compound  symmetry  system  theory  remark  result
Cd2Ru(CN)6  P-31m  at 300 K  r2SCAN meta-GGA  -  phonon thermal conductivity 2.6 W/(m K); monoisotopic lattice thermal conductivity 2.7 W/(m K); κL at 100 nm grain size 1.9 W/(m K); thermal diffusivity due to phonons 1.4 mm²/s; anharmonic linewidth/frequency (heat-capacity-weighted, %) 3.5
sulvanite-type copper vanadium telluride  -  negative charge carriers (e⁻)  HSE06 with spin–orbit coupling  -  peak relaxation-time-normalized power factor at 300 K 16 ×10¹⁰ W/(m K² s); peak relaxation-time-normalized power factor at 600 K 35 ×10¹⁰ W/(m K² s); peak relaxation-time-normalized power factor at 900 K 47 ×10¹⁰ W/(m K² s)
IrNiCrMo  Pmmm  -  r²SCAN with spin–orbit coupling  -  Mo orbital moment for magnetization along the b axis 0.006 μ_B; Ir orbital moment for magnetization along the b axis 0.020 μ_B; orbital moment of Mo for a-axis magnetisation -0.009 μ_B; orbital moment of Cr for a-axis magnetisation -0.012 μ_B
tetragonal lead tellurite  -  -  r2SCAN meta-GGA  -  root-mean-square displacement of Pb along one axis at 0 K 0.037 angstrom; root-mean-square displacement of Te along one axis at 0 K 0.036 angstrom; root-mean-square displacement of O along one axis at 0 K 0.067 angstrom
V4CrAl3  Pmmn  -  r2SCAN meta-GGA  -  energy above the hull (EAH) 119 meV per atom
AuNiMg4La2  Amm2  197Au Mössbauer spectroscopy  r2SCAN meta-GGA  -  QS(Au) 3.57 mm/s; Au-site Vzz 33.4 ×10²¹ V/m²; EFG asymmetry (Au) 0.20
SnTiBa2O6  Fm-3m  Al_{Sn} defect, in the growth that favours it most  r²SCAN with HSE06 band edges  further charges may be stable  formation energy with the Fermi level at midgap 0.45 eV
h-boron nitride  P6_3/mmc  B_{N} defect  HSE06 hybrid DFT  further charges may be stable  trap level Et − Ev (1+/0) 0.55 eV; trap depth Ec − Et (1+/0) 4.97 eV; trap depth Ec − Et (0/1-) 2.15 eV; trap level Et − Ev (1-/2-) 4.41 eV; trap depth Ec − Et (1-/2-) 1.11 eV